| Crystal | Case | Functional | Remark | abs. face-to-face vacuum-level offset [eV] |
|---|---|---|---|---|
| a free-standing (111) film of 5 cation layers cut from cubic (Fm-3m) HfO2 | with 4 H2O taken up on each face per 44 Å² cell | PBEsol on r²SCAN+rVV10 geometries | not checked against measurements; the film left that phase as it relaxed, and what it became depends on the search; sensitive to the arrangement of H | 0.00 |